Computed values

At the DFT (PBEsol) level, KRb3Ag4Se4 (space group I4mm) (+5.4% shear strain between [001] and [110]) (remark: without LO-TO splitting) shows a highest zone-center phonon frequency of 146 cm⁻¹. At the hybrid DFT (HSE06) level, GaAlNSb (space group Pmc2₁) (remark: without LO-TO splitting) shows a highest zone-center phonon frequency of 733 cm⁻¹.